We ran DFT (PBE) on B2 AuZn in Pm-3m (+1.5% shear strain between [001] and [110]) (remark: without LO-TO splitting) and found that its highest phonon wavenumber at q = 0 (without LO–TO splitting) is 135 1/cm.
When CoPd2NiGe4 in Pm is calculated with r2SCAN meta-GGA, the N(E) within ~0.2 eV of E_F is 0.287 states/eV per atom.
We ran DFT (PBE) on SnGe in P6_3mc and found that its atomic volume is 29.9 A^3/atom.
We ran DFT (PBEsol) on Co3NiSiSn in P3m1 and found that its atomic volume is 11.9 A^3/atom.
When PdNiGeSi in Pm is calculated with DFT (PBEsol), the N(E) within ~0.2 eV of E_F is 0.270 states/eV per atom.
When NiPdSi in P6_3/mmc is calculated with DFT (PBE), the DOS at E_F is 0.522 states/eV per atom.
We ran DFT (PBEsol) on MgCd2Se3 in Cmc21 (remark: without LO-TO splitting) and found that its highest phonon wavenumber at q = 0 (without LO–TO splitting) is 289 1/cm.
When Al2PAs in R3m (+1% equibiaxial strain in (0001)) is calculated with HSE06@PBE, the calculated E_gap is 2.13 eV.
We ran rev-vdW-DF2 on Ge2SbGaSe5 in P3m1 and found that its atomic volume is 23.5 A^3/atom.
When InSc2YN4 in I-4m2 is calculated with DFT-LDA, the CBM effective mass is 0.26 m_e.
When Be3CS in P3m1 is calculated with PET-MAD-S 1.6+D3(BJ) (machine-learned potential) (remark: doubtful: it relaxed to a cell whose proportions differ from the given one's by over 8%), the B_0 is 80 GPa.
We ran r²SCAN+D3(BJ) on MoSTe in R3m (-1.6% equibiaxial strain in (0001)) and found that its frequency of the lowest Γ-point optical mode (negative values denote imaginary frequencies) is 165.3 1/cm.